Computed values

rutile SnO2 (space group P42/mnm), Cr on Sn's site, charge 0, spin 1, about D2h symmetry by r2SCAN on HSE06 geometries => total spin population on the Cr atoms 2.04 electrons, total spin population on the O atoms -0.07 electrons, total spin population on the Sn atoms 0.04 electrons